{"compound": "initially bare TiN(100), then modified (added H: 5.6 per nm²)", "system": "recoil ejection of TiH from the surface, kick along the outward normal to the group TiH as a whole, which has 4 Ti-N and 1 Ti-H bonds to the surface and whose Ti lies 2.19 Å below the highest atom, 0.71 nm² cell at 0 K, one trajectory after a recoil of 8.847 eV", "method": "r²SCAN molecular dynamics", "outward z-displacement of TiH at time 8.8 fs [Å]": 0.510, "outward z-displacement of TiH at time 18.97 fs [Å]": 1.05, "outward z-displacement of TiH at time 29.24 fs [Å]": 1.52, "outward z-displacement of TiH at time 42.74 fs [Å]": 2.04, "outward z-displacement of TiH at time 59.24 fs [Å]": 2.53, "outward z-displacement of TiH at time 78.74 fs [Å]": 3.01}